First-principles data

We ran GGA-PBEsol on CoSi (Pmmn) and found that its energy of formation is -0.53 eV per atom. When CoSi (P213) is measured, the formation enthalpy is -100.8 kJ/mol (298 K).
We ran SCAN on HfCdRb₂S₄ (P-6m2) (remark: doubtful: it includes the strain energy of another functional's geometry) and found that its energy of formation is -1.02 eV per atom.
When Hf2CN (R-3m) is calculated with PET-OMAD-S (machine-learned potential), the energy of formation is -1.56 eV per atom.
We ran GGA-PBE on Cr₃DyMg₂S₈ (R-3m) and found that its energy of formation is -1.40 eV per atom.
We ran LDA on Ge3SO6 (Cmcm) and found that its energy of formation is -1.35 eV per atom.
We ran GGA-PBE on Ba2SnZrO6 (P4/mmm) (remark: doubtful: it includes the strain energy of another functional's geometry) and found that its energy of formation is -2.75 eV per atom.
When TiSiC₂ (P3m1) is calculated with r²SCAN (remark: doubtful: it includes the strain energy of another functional's geometry), the energy of formation is -0.27 eV per atom.
We ran PET-OMat-S (machine-learned potential) on WP (P6₃/mmc) and found that its energy of formation is -0.32 eV per atom.
We ran LDA on TiTa₂C₃ (I4/mmm) (remark: doubtful: it includes the strain energy of another functional's geometry) and found that its energy of formation is -0.81 eV per atom.
We ran GGA-PBE on Mn₂CdO₄ (Fddd) and found that its energy of formation is -1.53 eV per atom.
We ran GGA-PBE on ScLuLa₂O₆ (Pm) (remark: doubtful: it includes the strain energy of another functional's geometry) and found that its energy of formation is -3.48 eV per atom.
When Ga₂Co₃Er (P6/mmm) is calculated with GGA-PBE, the energy of formation is -0.37 eV per atom.